DFT results

## InCrO3 [R3c]
vdW-DF2 results
electron effective mass m*: 0.41 mₑ

## BiSb3Te6 [R3m]
CHGNet 0.3.0+D3(BJ) (machine-learned potential) results
mean atomic volume: 32 Å^3/atom

## Zn2SSe [R3m]
PBE results
mean atomic volume: 22 Å^3/atom

## Si5C4Ge [R3m]
PET-OMAD-S (machine-learned potential) results
C11: 310.6 GPa
C12: 111.0 GPa
C13: 15.34 GPa
C33: 144.7 GPa
C44: -394.4 GPa

## 1T-SnSe2 [P-3m1], +3% shear strain between [1-100] and [11-20]
MACE-MPA-0+D3(BJ) (machine-learned potential) results
remark: without LO-TO splitting
highest optical phonon frequency at Γ: 213 cm⁻¹

## GeSi3O8 [P3]
PBE0@PBE results
computed direct band gap: 7.467 eV

## 2H-zinc sulphide
GW (G₀W₀@PBE) results
computed direct band gap: 3.216 eV
measured: band gap = 3.91 eV (2H, 2 K, gap at Gamma)

## MnPbAs2 [R3m], at a pressure of 4 GPa
PBE results
mean atomic volume: 26 Å^3/atom

## ZnHgSSe [P3m1]
optB88-vdW results
remark: doubtful: it includes the strain energy of another functional's geometry
formation energy from the elements: -0.4 eV per atom

## GaInPAs [R3m]
GLLB-SC results
computed bandgap: 0.6 eV

## InF3 (indium(III) fluoride) [R-3c]
LDA (VWN) results
computed bandgap: 3.7 eV
measured: band gap = 8.2 eV

## HfZrO4 (HZO) [C2/m], ordering with C2/m symmetry, 25% of pairs unlike
r²SCAN results
computed bandgap: 4.7 eV